Task: estimate the rVV10 result for Se substituting for S (site 1 of 3) in ordered GaTe0.25S0.75 [No. 8] (1/12 substitution).
Answer: substitution energy 0.29 eV